Computed values

## SnTe2 (P-3m1), (0001) surface, 5.7 Å film
hybrid DFT (HSE06) results
remark: doubtful: it includes the strain energy of another functional's geometry
γ$_{surf}$: 0.01 J m⁻²

## MnCa$_2$I$_6$ (P-31m, trigonal)
r²SCAN+rVV10 results
calculated E$_{gap}$: 2.85 eV

## Ir$_5$Ru$_4$V$_4$ (I4/m, tetragonal)
hybrid DFT (HSE06) results
density of states within about 0.4 eV of the Fermi energy: 0.568 states/eV per atom

## TiNbCSn (P-3m1, trigonal), neutral niobium vacancy (V$_\text{Nb}$), 32-site supercell, all Δμ = 0 relative to the elemental phases
hybrid DFT (HSE06) results
remark: doubtful: it includes the strain energy of another functional's geometry
defect formation energy: 2.98 eV

## Ba$_2$NaO$_6$At (Fm-3m, cubic)
DFT (PBEsol) results
electron band mass: 0.43 m₀

## ZnScY$_2$ (110) surface (P4mm, tetragonal), 12.1 Å slab
WC results
calculated E$_{gap}$: 0.00 eV

## RhCr (P4/mmm, tetragonal), palladium-on-rhodium substitution (Pd$_\text{Rh}$), substituted fraction x = 1/16
LAK results
density of states within about 0.4 eV of the Fermi energy: 0.922 states/eV per atom

## K3H2F (Immm)
hybrid DFT (HSE06) results
atomic volume: 21.4 Å³ per atom

## titanium monosilicide (100) surface (Cmmm, orthorhombic), 16.2 Å slab
hybrid DFT (HSE06) results
remark: doubtful
density of states within about 0.2 eV of the Fermi energy: 0.415 states/eV per atom

## zircon-type bismuth orthovanadate, ruthenium-on-bismuth substitution (Ru$_\text{Bi}$), substituted fraction x = 1/6
DFT (PBEsol) results
total magnetic moment per cell: 5 μB
maximum local spin moment: 3.479 μB

## CuIr$_8$ (100) surface (I4/mmm, tetragonal), 8.1 Å slab
hybrid DFT (HSE06) results
vacuum work function: 4.62 eV

## GdCo2B2, (101) film, about 10 Å thick, with Pt for the outermost Co
BEEF-vdW results
density of states within about 0.2 eV of the Fermi energy: 0.672 states/eV per atom
spin polarization near E$_F$: 0.19 %
maximum local spin moment: 6.794 μB

## Cu$_2$Pt$_3$ (P-3m1, trigonal), zinc-on-copper substitution (Zn$_\text{Cu}$), substituted fraction x = 1/14
vdW-DF-C09 results
density of states within about 0.4 eV of the Fermi energy: 0.803 states/eV per atom

## NbHf$_3$VC$_5$ (Imm2, orthorhombic)
DFT (r2SCAN) results
a: 3.201 Å
b-axis length: 4.526 Å
unit-cell parameter c: 15.94 Å
crystallographic density D$_x$: 10.63 g/cm³
mean distance to the closest neighbouring atom: 2.237 Å
shortest interatomic distance: 2.190 Å

## Zr$_5$HfC$_4$ (C2/m, monoclinic)
MACE-MPA-0 (machine-learned potential) results
E$_f$: -0.76 eV per atom

## NaC$_2$O$_2$ (P2$_1$/c, monoclinic)
hybrid DFT (HSE06) results
calculated maximum bandgap in the neighbourhood of the Fermi energy: 4.122 eV
calculated occupied-unoccupied gap: 4.122 eV